DFT results

elpasolite ScKCs2Cl6 (Fm-3m) by MS2 → calculated direct gap E_g,dir 4.660 eV
monoclinic Y5Si2O12 (C2/m) by MACE-MPA-0 (machine-learned potential) → cell volume per atom 12.7 Å^3/atom